Q: What does DFT-HSE06 give for HfNbCrN₃ [C2/m, monoclinic] (remark: not the ground state)?
A: The magnetic moment is 0.4 μB/atom.

Task: estimate the MS0 result for Ru₄CoAu₄ [I4/mmm, tetragonal].
Answer: magnetic moment 0.5 μB/atom

Task: estimate the WC result for USn₃ [P4/mmm, tetragonal].
Answer: magnetic moment 0.0 μB/atom

Task: estimate the DFT-HSE06 result for URe₂ [Fd3̄m, cubic].
Answer: magnetic moment 0.5 μB/atom

Task: estimate the DFT-r2SCAN result for PbFe₂F₆ [P3̄1m, trigonal].
Answer: magnetic moment 0.9 μB/atom

Q: What does DFT-PBEsol give for GdScCu₄ [Pmna, orthorhombic]?
A: The magnetic moment is 1.2 μB/atom.

Task: estimate the optB86b-vdW result for VWS₃Se [P3m1, trigonal].
Answer: magnetic moment 0.1 μB/atom

Task: estimate the BEEF-vdW result for NbNi₈ [I4/mmm, tetragonal].
Answer: magnetic moment 0.1 μB/atom

Q: What does DFT-r2SCAN give for CrPTe₃ [C2/m, monoclinic]?
A: The magnetic moment is 0.5 μB/atom.

Task: estimate the N12 result for K2H4CoS2O10 [P-1].
Answer: magnetic moment 0.2 μB/atom

Q: What does PBEsol+U give for Cs₂MoI₆ [P3̄m1, trigonal]?
A: The magnetic moment is 0.2 μB/atom.

Task: estimate the DFT-HSE06 result for Gd₂Mn₂O₇ [C2/m, monoclinic] (keeping the Gd₂Ti₂O₇ lattice).
Answer: magnetic moment 1.8 μB/atom